Calculated properties

Sb6SeTe8 (C2/m), sheet, 1 layer
functional: r2SCAN+D3(BJ)
cleavage energy: 0.32 J/m2

tetragonal magnesium chromium selenide MgCr5Se8 (I-4m2, no. 119), molybdenum-on-chromium substitution (MoCr) (4-fold site), 1 in 10
functional: hybrid DFT (HSE06)
cell spin magnetic moment: 32 μ_B
maximum atom-resolved spin moment: 3.904 μ_B

cubic YbHg intermetallic (Pm-3m, no. 221), (110) slab, 7.8 Å film
functional: DFT-PBEsol
vacuum work function: 3.32 eV

tetragonal Fe4PtPd2Ni3 intermetallic (P4mm, no. 99), (110) slab, 7.4 Å film
functional: DFT-PBEsol
electronic density of states near the Fermi level (within about 0.2 eV): 1.031 states/eV per atom
spin polarization ratio near the Fermi energy: -53.60 %
maximum atom-resolved spin moment: 3.079 μ_B

Sc5Ni4Zn (P4/mmm), (110) surface, 8.9 Å film
functional: DFT (r2SCAN)
electronic density of states near the Fermi level (within about 0.2 eV): 0.712 states/eV per atom

D1a WNi4
functional: PET-OMat-S (machine-learned potential)
enthalpy of formation: -0.11 eV/atom

triclinic BaNi3Ga2 intermetallic (P-1, no. 2)
functional: rev-vdW-DF2
electronic density of states near the Fermi level (within about 0.4 eV): 0.693 states/eV per atom

orthorhombic RuB2, beryllium-on-ruthenium substitution (BeRu), 1 in 8
functional: DFT (r2SCAN)
energy of substitution: 2.37 eV